Computed values

At the PET-OMAD-S (machine-learned potential) level, an arsenic-on-gallium substitution in tetragonal GaPt₅Mg [P4/mmm] (1 of 4 replaced) shows a substitution energy of 0.00 eV.
According to AM05, Ag substituting for Cu in Cu3Ge [P63/mmc] (1 in 18) (remark: doubtful: it includes the strain energy of another functional's geometry) has a substitution energy of 0.56 eV.
According to r²SCAN+rVV10, the tetragonal Ni₃Ta₂(110) surface [P4/nmm] (6.6 Å thick layer) has a D(E) averaged from about 0.2 eV below to about 0.2 eV above EF of 0.610 states/eV per atom.
According to DFT (LDA), IrGeP [Pmn21] has a theoretical HOMO-LUMO gap of 0.000 eV.
According to OFR2, a rhenium-on-tungsten substitution in hexagonal tungsten carbide (1 of 18 replaced) has a D(E) averaged from about 0.4 eV below to about 0.4 eV above EF of 0.133 states/eV per atom.
At the r²SCAN+rVV10 level, triclinic VP₂O₇ [P1] shows a theoretical HOMO-LUMO gap of 1.744 eV.
According to mTASK, the orthorhombic Ca₂GeP₂(100) surface [Cmc2₁] (3.8 Å thick layer) has an ionisation energy of 2.28 eV.
According to DFT-r2SCAN, a platinum-on-silicon substitution in cubic SiC₂N₄ [Pn3̄m] (1 of 8 replaced) has a substitution energy of 9.39 eV.